Zr6TiV3Ag2 [I4mm] by PBEsol (remark: doubtful: the cell and its end members may not have kept one structure) -> excess enthalpy over a mechanical mixture of P4/mmm Zr3Ti2Ag and P4/mmm Zr3V2Ag 3.295 meV/atom